Compound, Case, Theory, Remark, Band position (harmonic approximation) [cm⁻¹]
hydroxylated (101) face of α-cristobalite SiO₂ with 4.9 OH nm⁻² present as single silanols, "band of the symmetric Si-C stretch of CH3 bonded to Si (mixed with the symmetric Si-O stretch of O bonded to two Si; motion of the slab's own bonds; one mode per cell) at the reacting site after the step O-H* + SiMe3(NC4H8) → O-SiMe2(NC4H8)* + CH4, cell area 1.6 nm²", DFT-PBEsol, "such values missed their lab check in r2SCAN+rVV10; the product may have lower forms; less sure, as it couples to atoms that were held", 619